compound, system, method, remark, result
neutral Ne atom interacting with a neutral Si atom in vacuum, "lowest electronic state found, head-on collision, vs. center-of-mass energy", scalar-relativistic ωB97M-V, not checked against measurements, classical turning point at 1 eV 1.855 angstrom; classical turning point at 3 eV 1.544 angstrom; classical turning point at 10 eV 1.238 angstrom; classical turning point at 30 eV 1.003 angstrom; classical turning point at 100 eV 0.773 angstrom; classical turning point at 300 eV 0.557 angstrom
neutral Br atom interacting with a neutral Nb atom in vacuum, "lowest electronic state found, head-on collision, vs. center-of-mass energy", scalar-relativistic MP2, "not checked against measurements; less sure, as one determinant describes the pair poorly", classical turning point at 1 eV 1.841 angstrom; classical turning point at 3 eV 1.773 angstrom; classical turning point at 10 eV 1.618 angstrom
neutral Ca atom interacting with a neutral Se atom in vacuum, "lowest electronic state found, head-on collision, vs. center-of-mass energy", scalar-relativistic CCSD(T), "not checked against measurements; less sure, as one determinant describes the pair poorly", classical turning point at 30 eV 1.348 angstrom
neutral Rh atom interacting with a neutral La atom in vacuum, "lowest electronic state found, head-on collision, vs. center-of-mass energy", scalar-relativistic CCSD(T), "not checked against measurements; less sure, as one determinant describes the pair poorly", classical turning point at 1 eV 1.705 angstrom; classical turning point at 3 eV 1.665 angstrom; classical turning point at 10 eV 1.564 angstrom; classical turning point at 30 eV 1.408 angstrom; classical turning point at 1000 eV 0.720 angstrom
neutral Mg atom interacting with a neutral Sb atom in vacuum, "lowest electronic state found, head-on collision, vs. center-of-mass energy", scalar-relativistic MP2, "not checked against measurements; less sure, as one determinant describes the pair poorly; the basis may hold a barely bound electron too tightly", classical turning point at 3000 eV 0.3549 angstrom
neutral Ni atom interacting with a neutral Bi atom in vacuum, "lowest electronic state found, head-on collision, vs. center-of-mass energy", scalar-relativistic PBE0, "not checked against measurements; lacks spin-orbit coupling, which matters here", classical turning point at 1 eV 1.920 angstrom; classical turning point at 3 eV 1.821 angstrom; classical turning point at 10 eV 1.631 angstrom; classical turning point at 30 eV 1.407 angstrom; classical turning point at 100 eV 1.145 angstrom; classical turning point at 300 eV 0.908 angstrom
neutral Pd atom interacting with a neutral Pb atom in vacuum, "lowest electronic state found, head-on collision, vs. center-of-mass energy", scalar-relativistic Hartree-Fock, "not checked against measurements; lacks spin-orbit coupling, which matters here", classical turning point at 1 eV 2.182 angstrom; classical turning point at 3 eV 2.023 angstrom; classical turning point at 10 eV 1.795 angstrom; classical turning point at 30 eV 1.557 angstrom; classical turning point at 100 eV 1.277 angstrom
an isolated pair of neutral Cu and Mo atoms, "lowest electronic state found, head-on collision, by centre-of-mass energy", scalar-relativistic PBE0, not checked against measurements, classical turning point at 1000 eV 0.605 angstrom; classical turning point at 3000 eV 0.4282 angstrom